Computed values

amorphous form of InGaZnO₄, In atom (bonded to 5 O and 1 H; to 6 O without the defect; 2.09 Å from the defect) at an O vacancy holding one H (charge -1; as H on metal; the missing O was bonded to 3 In and 1 Ga; nearest metals Ga at 2.0 Å, Ga at 2.2 Å, In at 2.3 Å, In at 2.3 Å and In at 2.9 Å)
functional: HSE06 on r2SCAN geometries
remark: such values missed their lab check, which had only other elements; a learned potential made the glass; metals trap two of the electrons, and in HSE06 such forms are almost never as stable as charge +1; includes a lasting rearrangement of the glass
QCC C_Q for In-115: -132 MHz

amorphous indium gallium zinc oxide with an atomic ratio of In:Ga:Zn = 10:1:1, In atom (neighbours O at 2.04, 2.07, 2.10 and 2.31 Å; H at 1.89 Å; nearest metal In at 3.19 Å; 1.89 Å from the defect) at an O vacancy holding two H (charge 0; as two H on metals; the missing O was bonded to 2 In, 1 Ga and 1 Zn; nearest metals Ga at 2.2 Å, Zn at 2.2 Å, In at 2.2 Å, In at 2.3 Å and In at 3.6 Å)
functional: r2SCAN
remark: such values missed their lab check, which had only other elements; a learned potential made the glass
QCC C_Q for In-115: 211 MHz
EFG asymmetry parameter η: 0.65